Formula & Space group & Case & Theory & Remark & Result \\
\hline
gas-phase reaction TiCp2Me2 + H2O → TiCpMe2(OH) + CpH & - & - & transition-state theory on ωB97M(2)//PBE0-D3(BJ) & not checked against measurements; the barrier from the reactants' complex may be much higher & log10 of the pseudo-first-order rate constant in s⁻¹ at 100 Pa of co-reactant and 200 °C -10.0; log10 of the pseudo-first-order rate constant in s⁻¹ at 100 Pa of co-reactant and 300 °C -7.7; log10 of the pseudo-first-order rate constant in s⁻¹ at 100 Pa of co-reactant and 400 °C -6.1 \\
vanadium trialuminide (VAl$_{3}$) & I4/mmm & (101) facet, outer planes as cut: Al/Al/Al/V at depths of 0.0/0.9/1.7/2.6 Å, axes: 3.8 × 3.8 × 8.3 Å & RPBE//rev-vdW-DF2 & not checked against measurements & E$_{vac}$ − E$_{F}$ 4.5 eV \\
MgO:Be (rock salt, 2 Be_Mg in 16 f.u.) & - & one quasi-random cell, (111) film clamped to the lattice of TiN, space group P1, pseudocubic axes a ≤ b ≤ c & r2SCAN+rVV10 & not checked against measurements & cell length a 4.193 Å; lattice parameter b 4.194 Å; c 4.216 Å; V$_{f}$.u. 18.53 Å³; maximum deviation from 90° of the angles between lattice vectors 1.3 ° \\
interstitial O in a-InGaZnO$_{4}$ cooled at a rate of 3 K ps⁻¹ & - & at a site where it rests at charge 0 as a peroxide ion, with O bonded to Ga at 1.92 Å, In at 2.22 Å, and O bonded to Ga at 1.94 Å, In at 2.14 Å, Fermi level at the conduction band minimum, against ½O2 & hybrid DFT (HSE06) & a learned potential made the glass; not checked against measurements, and a related check on crystals missed; one site in one model & defect formation energy, q = 0 0.81 eV; defect formation energy, q = -2 -0.44 eV \\
antipolar orthorhombic (Pbca) ZrO$_{2}$ doped with 6.25 cat.% Gd, charge-compensated by oxygen vacancies on 1.56% of the O sites & - & clamped to the polar phase's (111) plane at +1% biaxial strain, in its own lowest orientation, one quasi-random Zr30Gd2O63 cell & HSE06 on r2SCAN+rVV10 geometries & not checked against measurements; 4f levels left out & calculated energy band gap (counting any defect levels) 5.0 eV \\
C$_{2}$H$_{5}$* on Ni/Si-terminated NiSi(111) & - & - & rev-vdW-DF2 & - & net adsorbate charge (Bader partitioning of the electron density) -0.61 e; work-function difference between the surface with and without the adsorbate, one adsorbate per 1.16 nm² -0.26 eV; highest unscaled harmonic adsorbate frequency ω$_{max}$ 2991 1/cm \\
amorphous TiO2 & - & one Ne atom, at one cell's lowest site, centred 2.33 Å from the nearest atom of the undisturbed glass, closest contact Ne to O 2.44 Å & r2SCAN+rVV10 & not checked against measurements; a learned potential made the glass & ΔE$_{sol}$ (free gas → dissolved state, negative if exothermic) 0.17 eV; vibrational zero-point contribution to the solution energy E$_{sol}$ 0.03 eV \\
methylated amorphous SiO2 (a model of SiOCH), with 2.8 Si-CH3 and 1.4 OH per nm² & - & reaction O-H* + Ru(dmbd)(CO)3 → O-Ru(CO)3(dmbd·H)* (Ru(dmbd)(CO)3 = tricarbonyl(2,3-dimethylbutadiene)ruthenium) at a full inhibitor layer of acetic acid (bound by AcOH + OH* → C2H3O2* + H2O; 0.7 per nm²), 1.45 nm² cell, gas at 10 Pa & transition-state theory on rev-vdW-DF2//r2SCAN+rVV10 & not checked against measurements; an unconfirmed saddle; one patch of a glass that a learned potential made; the product can fall back, so it assumes a further step that takes 1 s; the slab may have a lower form; with estimated vibrations & log10 of the site-normalized net reaction rate in s⁻¹ at 150 °C, with competing channels neglected -34.8; log10 of the site-normalized net reaction rate in s⁻¹ at 250 °C, with competing channels neglected -31.1; log10 of the site-normalized net reaction rate in s⁻¹ at 350 °C, with competing channels neglected -28.5 \\
Ga-doped, O-deficient tetragonal Hf$_{0.5}$Zr$_{0.5}$O$_{2}$ (P42/nmc) with Ga on 12.5% of cation sites and compensating vacancies on 3.12% of O sites & - & clamped to the polar phase's (001) plane at 0% biaxial strain, in its own lowest orientation, one quasi-random Hf14Zr14Ga4O62 cell & DFT (r2SCAN) & not checked against measurements; the tetragonal cell is distorted, and is tetragonal only on average & calculated energy band gap (counting any defect levels) 4.3 eV \\
SrTiO$_{3}$ perovskite with 1 Ca on Ti sites and 1 oxygen vacancy per 8 f.u. & - & lowest arrangement found, stress-free, space group P1, pseudocubic axes a ≤ b ≤ c, single domain at 0 K and fixed strain & DFT (LDA) & the same calculation in r2SCAN+rVV10 missed its lab check; seems to include a switch that may be irreversible; the cell is polar, so this may be a frozen ferroelectric's response; omits the quantum motion that keeps real SrTiO3 non-polar & b-axis large-signal dielectric constant κ for a ±1 MV/cm field swing 181; P$_{ind}$ along b (E = 1 MV/cm, stiffer sense) 7.94 μC/cm²; b-axis energy storage density (ESD) at 1 MV/cm in the stiffer sense 3.51 J/cm³; induced polarization along b at 1 MV/cm for the field polarity with the larger response 23.90 μC/cm²; stored energy density at 1 MV/cm along the b axis for the softer field polarity 8.94 J/cm³ \\
amorphous In-Ga-Zn-O (In:Ga:Zn = 1:1:2) & - & Ga atom (bonded to 4 O; 3.84 Å from the defect) at an O vacancy (charge 0; the missing O was bonded to 1 In and 2 Zn; nearest metals In at 1.8 Å, Zn at 1.8 Å, Zn at 2.2 Å, Zn at 2.8 Å and In at 3.4 Å) & HSE06 on r2SCAN geometries & such values missed their lab check; a learned potential made the glass & gallium-71 quadrupolar coupling C_Q -13.8 MHz \\
gaseous 1,4-C6H4F2 & - & name: 1,4-difluorobenzene & PBE0-D3(BJ)//ωB97X-D3(BJ) & - & vertical ionization energy 9.20 eV; IE_ad 8.89 eV \\
a free-standing (001) film of 12 cation layers cut from polar orthorhombic (Pca21) Hf0.5Zr0.5O2 & - & polar axis c, Hf and Zr in alternate planes, with 2 H2O taken up on each face and 1 × (H⁺ taken off on the positive face and H⁺ added on the negative face) per 26 Å² cell & PBEsol on r2SCAN+rVV10 geometries & not checked against measurements; rough, as the bare film leaves this phase & ΔE per cell for H$_{2}$O uptake by the bare film (ΔE < 0 is favorable) -6.433 eV \\
titanium-doped Hf$_{0.5}$Zr$_{0.5}$O$_{2}$ in the polar Pca2_1 phase, Ti on 12.5% of cation sites & - & (111) film at 0% biaxial strain, one quasi-random Hf14Zr14Ti4O64 cell & DFT (LDA) & not checked against measurements & direction-averaged clamped-strain static permittivity 26.3; clamped out-of-plane dielectric constant of the film (static) 26.1; orientationally averaged ε$_{∞}$ 5.63; ε$_{11}$^S (static, a = long axis) 23.1; constant-strain static dielectric constant, b-axis component 29.1; static dielectric tensor component ε$_{33}$ at fixed strain, with 3 along the polar axis c 26.8 \\
ScAl$_{7}$N$_{8}$ & Cm & As substituting for Sc, an ordered alloy & r2SCAN with HSE06 band edges & such peaks were too low in GaN & free-to-bound emission peak (radiative hole capture, initial q = 0) 2.02 eV \\
the reaction 3 IrCp(CO)2(g) + 5/3 Si3H8(g) → Ir3Si5(s) + 3 CpH(g) + 6 CO(g) + 31/6 H2(g) & - & - & RPBE//rev-vdW-DF2 & this method missed its lab check, putting depositions too far uphill & ΔE$_{rxn}$ (electronic) -1.45 eV; Gibbs free energy change at 200 °C for gaseous reactants and products each at 1 bar -7.15 eV; Gibbs free energy change at 300 °C for gaseous reactants and products each at 1 bar -8.24 eV; Gibbs free energy change at 400 °C for gaseous reactants and products each at 1 bar -9.33 eV \\
the aqueous cleavage of the Si-N bond of Si(OSiH3)2(NH2)-NHSiH3 (a cluster model of silicon oxynitride) by HF & - & 3 further explicit waters, etchant at 1 mol/L, associative path & PBE0-D3(BJ)/SMD//B3LYP-D4 & this method missed its lab check; probably overstates the barrier, as another protonated group would leave first; ωB97M-V's Si-N barriers are far below those from measured etch rates & Gibbs energy of activation at 25 °C taken as the largest increase from the reactants or any preceding minimum 47.3 kJ mol⁻¹; lg(k/s⁻¹) per bond from Eyring theory at 25 °C and c(etchant) = 1 mol/L 4.5 \\
reaction Ru(C6H6)(tmm)(g) + 8 H2O(g) → Ru(s) + C6H6(g) + 4 CO2(g) + 11 H2(g) & - & tmm: trimethylenemethane & ωB97M(2) with measured sublimation enthalpies & the same calculation in ωB97M-V missed its lab check & reaction enthalpy ΔH at T = 298 K 1.95 eV \\
the reaction CCHCHCHC* → CHCHCHC* + C* on Si/Ti-terminated C54-TiSi2(131) (axes a < b < c) & - & - & rev-vdW-DF2 & this method missed its lab check & forward activation barrier from the adsorbed reactant 1.74 eV \\
TS for the gas-phase reaction of MoOCl$_{4}$ with Si(OH)(OSiH$_{3}$)$_{3}$ to give MoO(OH)Cl$_{3}$ and SiCl(OSiH$_{3}$)$_{3}$ & - & singlet path; second reactant: a molecular model of a lone silanol; surface modeled: silica & ωB97X-D3(BJ) & - & modulus of the imaginary frequency ω‡ 71 1/cm; sum of Hirshfeld charges on the atoms of the first reactant 0.12 e \\
polar orthorhombic (Pca21) ZrO2 with Ta on 12.5% of the cation sites and compensating vacancies on 3.12% of the cation sites & - & stress-free, one quasi-random Zr27Ta4O64 cell, lowest unconstrained path found for polarization reversal in 32 formula units & r2SCAN+rVV10 & not checked against measurements & polarization reversal barrier 29.6 meV per formula unit \\
gaseous GaH(NMe3) & - & name: hydrido(trimethylamine)gallium & ωB97M-V without VV10//ωB97X-D3(BJ) & - & electric dipole moment 3.86 D \\
rutile TiO$_{2}$ supercell (8 formula units) with 2 Sn substituting for Ti & - & one quasi-random cell, stress-free, space group P1, the ideal rutile cell's axes a ≤ b, single domain at 0 K and fixed strain & r2SCAN+rVV10 with PBEsol's Born charges and ε∞ & this method missed its lab check; functionals disagree on how polar it is; the cell is polar, so this may be a frozen ferroelectric's response; undoped rutile TiO2 comes out much too soft & lowest principal static k-value 59.8; second-largest eigenvalue of the total (electronic + ionic) dielectric tensor 102; maximum principal static relative permittivity 241 \\
a shorted capacitor of polar (Pca21) Hf0.5Zr0.5O2 (111) between Ru(0001) electrodes & - & 6 cation planes thick, ordered alloy, hcp Ru strained to fit the film, abrupt single-domain model, polarization counted from cubic fluorite, with Y in place of all the outermost cations and 1/2 O removed for each outermost cation at its top interface, at the top electrode & LDA on r2SCAN+rVV10 geometries & the same calculation in r2SCAN+rVV10 missed its lab check; includes any change in the interface's bonding & change in electron barrier height on polarisation reversal (pointing away from the electrode minus towards it) 0.46 eV \\